Calculated properties

Fm-3m TiN(100) on R-3m AgInO2(01-12) / r2SCAN+rVV10 (remark: this method failed a lab check: work of separation) / work of interfacial separation: 1.42 J/m2